We ran r2SCAN meta-GGA on NaPr₃Ge₄O₁₃ (P1̄) and found that its energy separation ΔE to the next valence band is 0.20 eV.
When Hg₃SnTe₂F₆ (C2/m) is calculated with r2SCAN+rVV10, the formation energy relative to the convex hull is 0.0 meV atom⁻¹, the atomisation energy per atom is 3.07 eV/atom, the volumetric mass density is 7.48 g/cc and the formation energy with SOC is -1.725 eV/atom.
When Ba₈InGe₂ (C2/m) is calculated with r2SCAN meta-GGA, the DOS at E_F is 0.32 per eV per atom.
When Ru₄PdAl₅ (P4/mmm) is calculated with r2SCAN meta-GGA, the EFG tensor eigenvalue V_zz for Pd is -5.82 ×10²¹ V/m², the palladium electric field gradient (EFG) asymmetry parameter is 0.00, the magnitude of the Pd quadrupole coupling constant is 92.9 MHz and the frequency of the uppermost Pd NQR line is 27.9 MHz.
When RbMnNpBr₆ (P3̄1c) is calculated with r2SCAN+U+rVV10, the site-resolved magnetic moment (Br) is 0.00 Bohr magnetons.
When HfSnO4 (I41/a) is calculated with r2SCAN shifted to the HSE06 gap, the direct absorption edge (α = 1 μm⁻¹) is 4.93 eV, the calculated offset of the absorption onset above the band gap is 0.06 eV, the direct absorption edge (α = 10 μm⁻¹) is 5.51 eV, the 589 nm absorption coefficient due to k-conserving transitions is 0.00 per μm and the ideal PCE at 0.5 μm absorber thickness (direct transitions only) is 0.0 %.
We ran r2SCAN meta-GGA on Pd₄Pt₄Ag (I4/mmm) and found that its average Bader volume of Pd is 14.5 Å3, its average Bader volume of Pt is 16.3 Å3 and its average Bader volume of Ag is 14.2 Å3.
When Cs₂Hg₂MnCl₄ (I4/mmm) is calculated with r2SCAN+rVV10, the spacing between the uppermost valence band and the next one of like spin is 0.12 eV.
We ran r2SCAN+rVV10 on C₁₆H₁₄N₂O₁₀ (P1̄) and found that its formation energy relative to the convex hull is 206 meV atom⁻¹, its atomisation energy per atom is 5.13 eV/atom and its volumetric mass density is 1.69 g/cc.
When Mg11Cu4Zn9 (Cmmm) is calculated with r2SCAN meta-GGA, the absorption cross section per unit volume of a small sphere in water from 400 to 700 nm is 7.5 μm²/μm³ and the absorption cross section per unit volume of a small sphere in water from 700 to 1350 nm is 1.6 μm²/μm³.
When Fr₂NaGdBr₆ (Fm3̄m) is calculated with HSE06 hybrid DFT, the calculated direct band gap is 5.28 eV and the calculated fundamental gap including spin–orbit effects is 5.04 eV.
When Cu₂CrF₆ (Pnnm) is calculated with r2SCAN+U, the shear elastic modulus is 18.6 GPa, the tensile modulus is 49.4 GPa, the Poisson's ratio is 0.33, the volumetric mass density is 4.26 g/cc, the bulk modulus −V(∂P/∂V) is 38.4 GPa and the elastic anisotropy index Aᵁ is 1.6.
We ran r2SCAN meta-GGA on Na₂CdF₄ (Pbam) and found that its per-atom electron population of the occupied Cd(4d) states is 9.9, its Cd 4d-band center vs. VBM (occupied states) is -4.84 eV, its per-atom electron population of the occupied F(2p) states is 5.8 and its F 2p-band center vs. VBM (occupied states) is -1.56 eV.
We ran r2SCAN+rVV10 on Ba₃Y₃ScTe₈ (R3̄m) and found that its Im ε_inter at ħω = 3 eV is 4.0 and its Im ε_inter at ħω = 5 eV is 8.0.
We ran r2SCAN meta-GGA on La₆Cu₅Ga (Cmmm) and found that its CIELAB lightness L* is 79, its CIELAB a* (+ red, − green) is -1, its color parameter b* is 2 and its C* (CIELAB color) is 3.
We ran r2SCAN meta-GGA on BaGaNpO6 (P312) and found that its shortest Ga–O distance is 2.00 Å, its shortest Np–O distance is 2.02 Å and its shortest Ba–O distance is 2.70 Å.